DFT results

the second transition state in the aqueous cleavage of the Si-O bond of Si(CH2Cl)(OH)2-OSiH3 (a cluster model of a low-k film or a silane's monolayer) by OH⁻ (3 further explicit waters, etchant at 1 mol/L, associative path; at this point: Si-O breaks) was studied in ωB97M-V/SMD//B3LYP-D4, where its Wiberg index of the scissile Si–O bond to the leaving group equals 0.20, its q_IAO(central Si) equals 1.79 e and its q_IAO(leaving O) equals -1.06 e.
An O atom (neighbours In at 2.09 Å (which has 4 O), In at 2.12 Å (5 O), In at 2.20 Å (7 O), In at 2.54 Å (5 O); 2.68 Å from the defect) at interstitial H (charge -1; as H on metal; nearest metals In at 1.9 Å, In at 1.9 Å, In at 2.7 Å, In at 2.7 Å and In at 3.4 Å) in amorphous In2O3 was studied in r2SCAN meta-GGA (remark: not checked against measurements; a learned potential made the glass; usually not the lowest form at this charge; includes a lasting rearrangement of the glass; without the cell's charged background, about 0.2 eV higher per unit of positive charge; with the core hole its sign may differ), where its O 1s binding energy shift in the initial-state approximation, relative to the O mean in the pristine film equals 0.04 eV and its change in the atom's initial-state O 1s binding energy on introducing the defect equals 0.19 eV.